1. Li₂O₃Re in R3̄c: LDA (remark: not the ground state) DOS within ~0.4 eV of EF 0.489 states/eV per atom, maximum local spin moment 0.000 μ_B
2. Fe3CoPtNi7 in Pmmm, -0.5% biaxial strain in the (001) plane: PBEsol DOS within ~0.4 eV of EF 0.849 states/eV per atom, spin polarization around the Fermi energy -55.27 %, maximum local spin moment 2.887 μ_B, strain energy per atom 0.508 meV per atom, average in-plane stress (σxx + σyy)/2 (tensile > 0) -1.482 GPa
3. Pd₂Si₂U in I4/mmm, +3.6% equibiaxial strain in (001), other strain components zero: PBEsol DOS within ~0.4 eV of EF 1.655 states/eV per atom, strain energy per atom 41.16 meV per atom, average in-plane stress (σxx + σyy)/2 (tensile > 0) 9.925 GPa
4. CoNiSc₆ in Pmmm: BEEF-vdW DOS within ~0.4 eV of EF 1.385 states/eV per atom, spin polarization around the Fermi energy -1.84 %, maximum local spin moment 0.420 μ_B
5. As₂Bi₃SbY₆ in C2/m, -3% [100] uniaxial strain: MS1 DOS within ~0.4 eV of EF 0.148 states/eV per atom
6. BaBiO3 in Pm-3m: r2SCAN (remark: doubtful: the cells may differ in a second way, such as a distortion that only some of them made, so their differences needn't come from the stated change) DOS within ~0.4 eV of EF 0.141 states/eV per atom
7. VNbO4 in P21/m, +6.75% shear strain between [001] and [100]: LDA DOS within ~0.4 eV of EF 0.418 states/eV per atom, spin polarization around the Fermi energy 51.26 %, maximum local spin moment 1.112 μ_B
8. CoFeNi₁₀Pd₄ in C2/m, -0.5% [010] uniaxial strain: BEEF-vdW DOS within ~0.4 eV of EF 1.221 states/eV per atom, spin polarization around the Fermi energy -57.57 %, maximum local spin moment 2.742 μ_B
9. Ti2Al3Pt3 in R-3m: LDA (remark: doubtful: the average over energy may be far from the value at the Fermi level itself, and can even change the other way) DOS within ~0.4 eV of EF 0.648 states/eV per atom
10. Cu₉GeIn₂ in I4/mmm, ordered, space group I4/mmm, 67% unlike pairs: r²SCAN+SOC (remark: doubtful) DOS within ~0.4 eV of EF 0.268 states/eV per atom
11. Bi₂SbZr₃ in Cmcm, -3% [010] uniaxial strain: HSE06 DOS within ~0.4 eV of EF 0.474 states/eV per atom, uniaxial normal stress (compression negative) -6.029 GPa
12. Cr₂FeO₈Sr in P3̄m1, +2% [112̄0] uniaxial strain: r2SCAN DOS within ~0.4 eV of EF 0.248 states/eV per atom, spin polarization around the Fermi energy -99.35 %, maximum local spin moment 3.778 μ_B, strain energy per atom 1.164 meV per atom, uniaxial normal stress (compression negative) 1.341 GPa
13. Mo₈Nb₂Ta in C2/m: r²SCAN+rVV10 DOS within ~0.4 eV of EF 0.489 states/eV per atom
14. TaV3B4 in Cm, Cm order: LDA DOS within ~0.4 eV of EF 0.322 states/eV per atom
15. HfNbS₄ in P3̄m1, +2.4% [11̄00] uniaxial strain: LDA DOS within ~0.4 eV of EF 0.380 states/eV per atom
16. CrNi₂Sn in Pm3̄m: PBEsol (remark: not the ground state) DOS within ~0.4 eV of EF 0.812 states/eV per atom, spin polarization around the Fermi energy 36.02 %, maximum local spin moment 2.386 μ_B
17. Ge₂Ni₂SeTe in P2₁, at the lattice parameters of Pt₂Ge₂TeSe: PBEsol DOS within ~0.4 eV of EF 0.436 states/eV per atom
18. AsMnMo in P4/nmm: AM05 DOS within ~0.4 eV of EF 0.537 states/eV per atom
19. Al₄Au₃Mg₂Sr₂Zn in Cm, at the lattice parameters of Sr₂Mg₂ZnAu₃Ga₄: MS-B86bl (remark: doubtful) DOS within ~0.4 eV of EF 0.352 states/eV per atom
20. C₆HfTa₆V₂ in Immm, -3.6% equibiaxial strain in (010), other strain components zero: r2SCAN DOS within ~0.4 eV of EF 0.412 states/eV per atom, strain energy per atom 68.25 meV per atom, average in-plane stress (σxx + σyy)/2 (tensile > 0) -26.42 GPa
21. CdPb₂SnTe₄ in Cccm, -1.6% [100] uniaxial strain: PBEsol DOS within ~0.4 eV of EF 0.133 states/eV per atom, strain energy per atom 1.326 meV per atom, uniaxial normal stress (compression negative) -0.808 GPa
22. GeIr in Pnma: SOGGA DOS within ~0.4 eV of EF 0.535 states/eV per atom
23. BaO₆SrTaZr in P4/nmm: r²SCAN+D3(BJ)-ATM DOS within ~0.4 eV of EF 0.195 states/eV per atom, energy difference ΔE with respect to the F4̄3m ordered configuration -4.379 meV per atom
24. FeTa₂W in P4/mmm, collinear AFM, moments changing sign from one (001) plane to the next: BLYP+SOC DOS within ~0.4 eV of EF 0.716 states/eV per atom, maximum local spin moment 0.762 μ_B, maximum on-site orbital magnetic moment (absolute value) 0.038 μ_B
25. ZrVMo2N4 in P-1: r²SCAN+rVV10 (remark: doubtful: the cells may differ in a second way, such as a distortion that only some of them made, so their differences needn't come from the stated change) DOS within ~0.4 eV of EF 0.363 states/eV per atom, E − E(P2/m order, 44% unlike pairs) -19.75 meV per atom
26. SiW2AlC2 in P63/mmc: r2SCAN DOS within ~0.4 eV of EF 0.397 states/eV per atom
27. CGe₁₂Sn₃ in P3m1: HSE06 DOS within ~0.4 eV of EF 0.074 states/eV per atom
28. MoReS₄ in P2₁/m: r²SCAN+D3(BJ) DOS within ~0.4 eV of EF 0.268 states/eV per atom
29. Sr2Bi2S7 in Imma, at 4 GPa: PBEsol (remark: doubtful) DOS within ~0.4 eV of EF 0.272 states/eV per atom
30. BaAg2SnSe4 in I-4: BLYP (remark: doubtful: the cell's symmetry or starting geometry may have kept it from a lower structure) DOS within ~0.4 eV of EF 0.432 states/eV per atom
31. Al₄CoNb₂ in Cm, treated as non-magnetic: HSEsol DOS within ~0.4 eV of EF 0.389 states/eV per atom
32. Ni₃PtS₆ in R3̄, ordered, space group R3̄, 12% unlike pairs: HSE03 DOS within ~0.4 eV of EF 0.470 states/eV per atom